{"formula": "V₄Mo₅", "sg": "C2/m", "case": "(110) face, 14.9 Å film", "xc": "hybrid DFT (HSE06)", "density of electronic states g(E) within roughly 0.2 eV on either side of the Fermi level [states/eV per atom]": 0.618}
{"formula": "Hf₂RhZn", "sg": "P4/mmm", "case": "(110) face, 11.6 Å film", "xc": "DFT (PBEsol)", "density of electronic states g(E) within roughly 0.2 eV on either side of the Fermi level [states/eV per atom]": 0.844}
{"formula": "CuZnBi", "sg": "Cmcm", "case": "2D form, 2 layers", "xc": "HSE03", "density of electronic states g(E) within roughly 0.2 eV on either side of the Fermi level [states/eV per atom]": 0.222}
{"formula": "ZrPd₅Ag₂", "sg": "I4/mmm", "xc": "DFT (r2SCAN)", "density of electronic states g(E) within roughly 0.2 eV on either side of the Fermi level [states/eV per atom]": 0.331}
{"formula": "La2InGe", "sg": "Amm2", "case": "(110) surface, 9.4 Å film", "xc": "SOGGA", "density of electronic states g(E) within roughly 0.2 eV on either side of the Fermi level [states/eV per atom]": 0.979}
{"formula": "LaYCu₂Si₂", "case": "thin film exposing the (112̄0) face, about 8 Å thick (on the ordered crystal's own axes), with Au for the outermost Cu", "xc": "vdW-DF3-opt1", "density of electronic states g(E) within roughly 0.2 eV on either side of the Fermi level [states/eV per atom]": 0.544}
{"formula": "BaSr₂Zn", "case": "thin film exposing the (110) face, about 8 Å thick (on the ordered crystal's own axes)", "xc": "DFT (r2SCAN)", "density of electronic states g(E) within roughly 0.2 eV on either side of the Fermi level [states/eV per atom]": 1.174}
{"formula": "Ba2Cd", "sg": "I4/mmm", "case": "(110) surface, 8.9 Å film", "xc": "DFT (r2SCAN)", "density of electronic states g(E) within roughly 0.2 eV on either side of the Fermi level [states/eV per atom]": 1.094}
{"formula": "Ti₂Co₂Pd", "sg": "P4/mbm", "case": "(100) face, 6.7 Å film", "xc": "hybrid DFT (HSE06)", "density of electronic states g(E) within roughly 0.2 eV on either side of the Fermi level [states/eV per atom]": 0.530}
{"formula": "YCuAs₂", "sg": "I4/mmm", "case": "(100) face, 9.6 Å film", "xc": "DFT (r2SCAN)", "density of electronic states g(E) within roughly 0.2 eV on either side of the Fermi level [states/eV per atom]": 0.284}
{"formula": "Co₂Hf₃Ge₄", "sg": "C2/m", "case": "(010) face, 6.0 Å film", "xc": "DFT-LDA", "density of electronic states g(E) within roughly 0.2 eV on either side of the Fermi level [states/eV per atom]": 0.887, "spin polarization near the Fermi level [%]": -11.93, "maximum atom-resolved spin moment [μ_B]": 0.504}
{"formula": "TlNi3O6", "sg": "C2/m", "case": "(010) surface, 4.2 Å film", "xc": "DFT (PBEsol)", "density of electronic states g(E) within roughly 0.2 eV on either side of the Fermi level [states/eV per atom]": 0.870}
{"formula": "La₃In₂Ga", "sg": "P3̄m1", "xc": "DFT-LDA", "density of electronic states g(E) within roughly 0.2 eV on either side of the Fermi level [states/eV per atom]": 0.641}
{"formula": "MgLaCuGa₂", "sg": "I4̄m2", "case": "(100) face, 6.4 Å film", "xc": "DFT (r2SCAN)", "density of electronic states g(E) within roughly 0.2 eV on either side of the Fermi level [states/eV per atom]": 0.655}
{"formula": "BaMgGa₃", "case": "thin film exposing the (100) face, about 14 Å thick, with In for the outermost Ga", "xc": "hybrid DFT (HSE06)", "density of electronic states g(E) within roughly 0.2 eV on either side of the Fermi level [states/eV per atom]": 0.390}
{"formula": "BaAg5Zn2", "sg": "Immm", "xc": "DFT (r2SCAN)", "density of electronic states g(E) within roughly 0.2 eV on either side of the Fermi level [states/eV per atom]": 0.401}
{"formula": "Ni₇Zn₃", "sg": "C2/m", "case": "(010) face, 5.4 Å film", "xc": "hybrid DFT (HSE06)", "remark": "doubtful: the cells may be in different spin or electronic states, so their differences needn't come from the stated change", "density of electronic states g(E) within roughly 0.2 eV on either side of the Fermi level [states/eV per atom]": 0.202, "spin polarization near the Fermi level [%]": 16.05, "maximum atom-resolved spin moment [μ_B]": 1.012}
{"formula": "Ti₂WAl", "sg": "P4/mmm", "xc": "r2SCAN+rVV10", "density of electronic states g(E) within roughly 0.2 eV on either side of the Fermi level [states/eV per atom]": 0.545, "mean Fermi velocity ⟨vF⟩ [10⁵ m/s]": 4.208}
{"formula": "YZrN₂", "sg": "R3̄m", "case": "(101̄0) face, 9.5 Å film", "xc": "hybrid DFT (HSE06)", "density of electronic states g(E) within roughly 0.2 eV on either side of the Fermi level [states/eV per atom]": 0.250}
{"formula": "V5Ge", "sg": "Cmmm", "case": "(010) surface, 6.1 Å film", "xc": "DFT (PBEsol)", "density of electronic states g(E) within roughly 0.2 eV on either side of the Fermi level [states/eV per atom]": 1.724}
{"formula": "Pd₃ZnIn₂", "sg": "P4/mmm", "case": "(101) face, 9.0 Å film", "xc": "DFT (PBEsol)", "density of electronic states g(E) within roughly 0.2 eV on either side of the Fermi level [states/eV per atom]": 0.427}
{"formula": "ZrTaSi", "case": "(001) film, about 7 Å thick (on the ordered crystal's own axes), with Ti for the outermost Zr", "xc": "mBEEF", "density of electronic states g(E) within roughly 0.2 eV on either side of the Fermi level [states/eV per atom]": 0.706}
{"formula": "Hf₂CSe", "sg": "R3m", "case": "(112̄0) face, 6.8 Å film", "xc": "hybrid DFT (HSE06)", "density of electronic states g(E) within roughly 0.2 eV on either side of the Fermi level [states/eV per atom]": 0.316}
{"formula": "Zr₄Ag", "sg": "I4/m", "xc": "DFT-LDA", "density of electronic states g(E) within roughly 0.2 eV on either side of the Fermi level [states/eV per atom]": 1.051}
{"formula": "Pd₂Te", "sg": "I4/mmm", "case": "(001) face, 16.5 Å film", "xc": "hybrid DFT (HSE06)", "density of electronic states g(E) within roughly 0.2 eV on either side of the Fermi level [states/eV per atom]": 0.436}
{"formula": "HfIrCoIn", "sg": "F-43m", "case": "(110) surface, 9.0 Å film", "xc": "DFT (r2SCAN)", "density of electronic states g(E) within roughly 0.2 eV on either side of the Fermi level [states/eV per atom]": 0.499, "spin polarization near the Fermi level [%]": 2.40, "maximum atom-resolved spin moment [μ_B]": 1.397}
{"formula": "MgLa₄Cu", "sg": "P4/mmm", "xc": "DFT (r2SCAN)", "density of electronic states g(E) within roughly 0.2 eV on either side of the Fermi level [states/eV per atom]": 1.343}
{"formula": "MgCoGe", "sg": "P4/nmm", "xc": "hybrid DFT (HSE06)", "density of electronic states g(E) within roughly 0.2 eV on either side of the Fermi level [states/eV per atom]": 0.299}
{"formula": "BaCuBiAs", "sg": "P4/nmm", "case": "(100) face, 4.4 Å film", "xc": "vdW-DF2", "remark": "doubtful", "density of electronic states g(E) within roughly 0.2 eV on either side of the Fermi level [states/eV per atom]": 0.399}
{"formula": "Fe₂CoNi₃", "sg": "P3̄m1", "xc": "r2SCAN-L", "density of electronic states g(E) within roughly 0.2 eV on either side of the Fermi level [states/eV per atom]": 0.916, "spin polarization near the Fermi level [%]": -67.89, "maximum atom-resolved spin moment [μ_B]": 2.563}
{"formula": "CaY₂O₂", "sg": "I4/mmm", "xc": "DFT-LDA", "density of electronic states g(E) within roughly 0.2 eV on either side of the Fermi level [states/eV per atom]": 0.651}
{"formula": "YNi₂Ga", "case": "thin film exposing the (112̄0) face, about 12 Å thick (on the ordered crystal's own axes)", "xc": "vdW-DF-cx", "density of electronic states g(E) within roughly 0.2 eV on either side of the Fermi level [states/eV per atom]": 0.702}